## triclinic Sr16V12O39 [#2]
r2SCAN+U results
bulk modulus B_0: 145 GPa

## tetragonal GaPSe4(001) surface [#112]
r2SCAN+rVV10 results
γ_surf: 0.18 J m-2

## orthorhombic CdZn2Te2S [#36], start: r²SCAN
GW (G0W0@r2SCAN) results
calculated band gap E_g: 2.45 eV

## La6Rh3Pt [P21/m], (10-2) surface
RPBE results
CO adsorption energy (RPBE): -1.315 eV

## Ta4FeCu [P4/mcc], (101) surface
DFT-r2SCAN results
γ_surf: 2.79 J m-2

## ScNbP [Pnma], interstitial C
DFT-r2SCAN results
binding energy for single-C insertion: -0.96 eV
volume change on inserting one C atom: 6.5 Å3
change in total magnetization of the cell upon insertion of one C atom: 0.00 Bohr magnetons

## Pr3NbO4Cl6 [P63/m]
G0W0@r2SCAN results
remark: 4f levels left out
calculated QP gap at the G0W0 level: 5.61 eV

## trigonal PtTe2 [#164]
r2SCAN+D4 results
exfoliation energy normalised by in-plane area: 23.2 meV/Å^2
non-dispersion part of the exfoliation energy: 5.97 meV/Å^2

## triclinic La17Sn6WO36 [#1]
DFT-HSE06 results
calculated band gap E_g: 1.90 eV

## orthorhombic RbCdBr3(011) surface [#62]
HSE06, as a correction to r2SCAN results
remark: about 0.3 eV less on a face of like energy
E_vac − E_C (HSE06): 3.36 eV
HSE06 E_vac − E_VBM at the most stable surface: 7.43 eV

## cubic Pr3AlN [#221], neutral v_N defect
DFT-r2SCAN results
remark: 4f moments left out
change in total cell magnetization due to one vacancy: 0.00 Bohr magnetons

## hexagonal Ce2Ir12Si7 [#174]
DFT-r2SCAN results
elongation of the Wulff polyhedron: 1
Wulff shape flatness: 1.05
mean specific surface energy of the Wulff polyhedron: 2.16 J m-2
formation energy of a 5 nm nanoparticle: -0.630 eV per atom
ECS sphericity: 0.95